Simulation summary

crystal & case & theory & remark & Fermi contact term for ¹¹⁵In [MHz] & principal ¹¹⁵In hyperfine coupling constant of least magnitude [MHz] & ¹¹⁵In hyperfine coupling tensor principal component (intermediate in magnitude) [MHz] & largest-magnitude principal value of the ¹¹⁵In hyperfine tensor [MHz] \\
\hline
a-InGaZnO4 & In atom (neighbours O at 2.11, 2.12, 2.12, 2.20, 2.26 and 2.34 Å; nearest metal In at 3.16 Å; 4.02 Å from the defect) at an O vacancy holding two H (charge +1; as one H on metal and a hydroxyl; the missing O was bonded to 1 In and 2 Ga; nearest metals Ga at 2.0 Å, Ga at 2.2 Å, In at 2.3 Å, Zn at 2.9 Å and Zn at 3.0 Å) & HSE06 on r2SCAN geometries & not checked against measurements; a learned potential made the glass; it may ionize in a larger cell; this method's Ga and In couplings were 30 to 70% too small in two measured radicals; the isotropic part lacks core polarization; this form is never the stable one in HSE06 & 144 & 142 & 142 & 148 \\